Simulation summary

YV(BO3)2 (No. 148)
functional: hybrid DFT (HSE06)
calculated E_gap: 3.35 eV